DFT results

Crystal; Symmetry; Case; Method; Remark; Result
BN; F-43m; nitrogen recoil atom, 4-fold coordinated by B, 184 atoms in the cell, 0 K, knock-on direction ≈3° from [110] and 33° from an outward bond vector, N atom 2.5 Å ahead and 0.1 Å off that line; r2SCAN molecular dynamics; -; "maximum PKA displacement at a recoil energy of 11.9 eV 0.83 angstrom; maximum PKA displacement at a recoil energy of 17.2 eV 1.07 angstrom; maximum PKA displacement at a recoil energy of 20.6 eV 1.25 angstrom; maximum PKA displacement at a recoil energy of 24.8 eV 1.58 angstrom; maximum PKA displacement at a recoil energy of 27.1 eV 2.28 angstrom; maximum PKA displacement at a recoil energy of 29.7 eV 2.49 angstrom"
Ni_Mo+V_S defect complex in free-standing 2H-MoS2 single layer; -; -; HSE06; not checked against measurements; binding energy (neutral defects, energy cost of separating the pair) 2.21 eV
amorphous Ga-Zn mixed oxide with a molar Ga-to-Zn ratio of 1:1; -; "Zn atom (bonded to 4 O; 2.11 Å from the defect) at an O vacancy (charge +2; the missing O was bonded to 2 Ga and 1 Zn; nearest metals Ga at 2.0 Å, Ga at 2.1 Å, Zn at 2.1 Å, Ga at 2.2 Å and Ga at 3.2 Å)"; r2SCAN; "not checked against measurements; a learned potential made the glass; includes a lasting rearrangement of the glass; without the cell's charged background, about 0.2 eV higher per unit of positive charge; with the core hole its sign may differ"; "Zn 1s XPS binding energy shift (initial-state approximation) referenced to the mean of all Zn sites in the defect-free film -0.11 eV; Zn 1s BE shift (initial state only, same atom, defective minus pristine) 0.08 eV"
Si–O bond scission in Si(OH)2F-OSi(OH)3, a molecular model of SiO2, via acidic hydrolysis with H3O⁺ in water; -; 1 extra explicit H2O, 1 M etchant, associative mechanism; LC-ωPBE-D3(BJ)/SMD//B3LYP-D4; "this method missed its lab check; the change with temperature is unreliable; with so few waters the barrier may be far off"; "base-10 logarithm of the per-bond Eyring rate in s⁻¹ at 80 °C and an etchant concentration of 1 mol L⁻¹ -2.1; base-10 logarithm of the per-bond Eyring rate in s⁻¹ at 160 °C and an etchant concentration of 1 mol L⁻¹ -1.1"
hydroxylated rutile-SnO2(110) carrying 4.7 terminal OH nm⁻² and 4.7 bridging OH nm⁻²; -; reaction O-H* + Sn(OtBu)4 → O-Sn(OtBu)3* + tBuOH (first ligand exchange), slab model with a 1.29 nm² lateral cell; RPBE//r2SCAN+rVV10; "not checked against measurements; sensitive to the slab's thickness"; "ΔE_rxn from the separated reactants to the separated products 0.73 eV; energy of reaction from isolated reactants to isolated products, at the best site identified 0.58 eV; product-complex energy relative to the separated reactants (products adsorbed, not yet desorbed) 1.82 eV; energy required to desorb the gaseous product -1.08 eV"
amorphous phase of In-Ga-Zn-O with 1:3:2 cation stoichiometry; -; Ga atom (bonded to 4 O at 1.87 to 1.92 Å), defect-free, melt-quenched sample 8; LAK on r2SCAN geometries; "such values missed their lab check; a learned potential made the glass"; ⁷¹Ga quadrupole coupling constant (C_Q) 40.4 MHz
amorphous In-Zn mixed oxide with a molar In-to-Zn ratio of 1:1; -; Zn atom (bonded to 4 O at 1.95 to 2.07 Å) (the lower in coupling of 2 such), defect-free, melt-quenched sample 5; LAK on r2SCAN geometries; "such values missed their lab check; a learned potential made the glass"; nuclear quadrupole coupling constant C_Q of ⁶⁷Zn -23.2 MHz
vitreous As2Se3; -; one Ar atom, one amorphous cell, at the diffusion path's bottleneck, nearest atom 1.71 Å from its center in the gas-free matrix, minimum penetrant–matrix distance Ar–As 3.07 Å; r2SCAN+rVV10; "not checked against measurements; a learned potential made the glass; a lower path may be missing; the top is approximate, as no saddle converged"; ZPE correction to the permeation barrier 0.01 eV